| Compound | Space group | Functional | Shear modulus [GPa] | Young's modulus [GPa] |
|---|---|---|---|---|
| Fe4MnNb3Sb4 | P-43m | DFT-r2SCAN | 82 | 205 |
| LaAlTeO6 | P-6c2 | DFT-r2SCAN | 59 | 157 |
| Sn3AuSr3 | C2/m | DFT-r2SCAN | 27 | 67 |
| Nb2Ba5O9 | I4/mmm | DFT-r2SCAN | 53 | 138 |
| U8VMo2Tc | Pmmm | r2SCAN+rVV10 | 100 | 257 |
| Sc18C2O6N9H | Pmmm | DFT-r2SCAN | 138 | 333 |
| CoNiBe2 | I4/mmm | DFT-r2SCAN | 143 | 349 |
| NaW3Te3 | C2/m | r2SCAN+rVV10 | 15 | 39 |